Simulation summary

At the DFT (PBE) level, SrLuCuS3 (No. 63) shows a calculated band gap of 1.31 eV.

According to r2SCANh, Ba2CaPoO6 (No. 225) has a calculated band gap of 3.29 eV.

At the DD-RSH-CAM with spin-orbit coupling level, Fr3AlCl6 (No. 84) shows a calculated band gap of 7.64 eV.

According to hybrid DFT (HSE06), RaCuScSe3 (Cmcm) has a calculated band gap of 1.54 eV.

According to DD-r2SCANH with spin-orbit coupling, Sr3TeS2 (No. 164) has a calculated band gap of 2.57 eV.

According to DD-r2SCANH with spin-orbit coupling, TlTaB2O6 (No. 31) has a calculated band gap of 6.03 eV.

At the hybrid DFT (HSE06) level, BaAgP7 (P21) shows a calculated band gap of 2.23 eV.

At the DFT (r2SCAN) level, ZrPd2Zn (No. 194) (no spin) shows a calculated band gap of 0.00 eV.

According to hybrid DFT (HSE06), Ca3AsN (No. 62) has a calculated band gap of 1.66 eV.

At the DFT (r2SCAN) level, Sr2BC3N3 (No. 6) shows a calculated band gap of 1.11 eV.

At the hybrid DFT (HSE06) level, Rb2BaTa2O7 (I4/mmm) shows a calculated band gap of 3.59 eV.

At the hybrid DFT (HSE06) level, ScSeBr (No. 160) shows a calculated band gap of 3.01 eV.

According to r2SCAN+rVV10, BaMn2Bi2 (No. 62) has a calculated band gap of 0.86 eV.

At the hybrid DFT (HSE06) level, Tl3PbInTe3 (No. 42) shows a calculated band gap of 0.06 eV.

At the an optimally tuned hybrid with spin-orbit coupling level, CdSO4 (No. 180) shows a calculated band gap of 7.60 eV.

According to hybrid DFT (HSE06), LiLaZnAs2 (No. 156) has a calculated band gap of 1.02 eV.